Calculated properties

Si(110), with one H on each top Si atom versus amorphous SiO2 with 4.1 OH per nm², initial uptake of methylsilane with no inhibitor, precursor at 10 Pa
functional: transition-state theory on optB88-vdW//r²SCAN+rVV10 (no better than guessing on published processes)
remark: r2SCAN+rVV10 missed its lab check on sticking probabilities; first steps on ideal surfaces, not a film's selectivity; one patch of a glass that a learned potential made; the slab has a lower form; this approach missed its lab check on selectivity; uptake on H-terminated Si(110) may be too low
log10 of the uptake rate on H-terminated Si(110) over that on SiO2 (400 °C): -9.1
log10 of the uptake rate on H-terminated Si(110) over that on SiO2 (500 °C): -7.7
log10 of the uptake rate on H-terminated Si(110) over that on SiO2 (600 °C): -6.6

InGaZnO4 (indium gallium zinc oxide) [P2/m], Si-N pair (Si_Ga–N_O), with its cations ordered, in its lowest form at each charge
functional: DFT-HSE06
remark: not checked against measurements
transition level above valence band (+1/0): 1.54 eV
pressure coefficient of the transition level's height above the valence band (+1/0): -16 meV/GPa
pressure coefficient of the transition level's depth below the conduction band (+1/0): 39 meV/GPa

amorphous mixed oxide of indium, gallium and zinc in the atomic proportions 10:1:1, O atom (bonded to 3 In and 1 Zn; 3.20 Å from the defect) at an O vacancy (charge +2; the missing O was bonded to 3 In; nearest metals In at 1.9 Å, In at 2.2 Å, In at 2.6 Å, In at 3.5 Å and In at 3.7 Å)
functional: HSE06 on r²SCAN geometries
remark: such values missed their lab check; a learned potential made the glass; the structure isn't a minimum in HSE06; includes a lasting rearrangement of the glass
quadrupole coupling C_Q of ¹⁷O: -3.16 MHz

the aqueous cleavage of the Si-N bond of Si(OH)3-NHSiH3 (a cluster model of silicon nitride) by HF with H3PO4, 3 further explicit waters, etchant at 1 mol/L, its parts already together, associative path
functional: ωB97M-V/SMD//B3LYP-D4
remark: this method missed its lab check; ωB97M-V's Si-N barriers are far below those from measured etch rates
Gibbs energy barrier at 25 °C (largest rise from the reactants or any minimum reached first): 42.1 kJ/mol
log10 of the Eyring rate per bond in s⁻¹ (25 °C, 1 mol/L of preassociated etchant): 5.4